Computed values

Crystal & Space group & Theory & Result \\
\hline
Cs2AcPuS4 & P2/m & r2SCAN+rVV10 & plutonium site moment 4.77 Bohr magnetons \\
MnTlGe2Br8 & P-1, no. 2 & r2SCAN+U+rVV10 & Tl 6s orbital occupancy per atom 2.0; occupied Tl 6s band center relative to the valence band maximum -3.78 eV; Tl 6p orbital occupancy per atom 0.7; Mn 3d orbital occupancy per atom 5.2; occupied Mn 3d band center relative to the valence band maximum -4.25 eV; Ge 4s orbital occupancy per atom 1.9 \\
Al5Pt11 & P2/m, no. 10 & r2SCAN & bulk modulus B0 232 GPa \\
Ni5ZrB2 & Immm, no. 71 & r2SCAN & Zr 4d orbital occupancy per atom 3.0; centroid of the occupied Zr 4d PDOS (EF = 0) -2.96 eV; Ni 3d orbital occupancy per atom 8.8; centroid of the occupied Ni 3d PDOS (EF = 0) -2.42 eV; B 2p orbital occupancy per atom 2.8; centroid of the occupied B 2p PDOS (EF = 0) -4.36 eV \\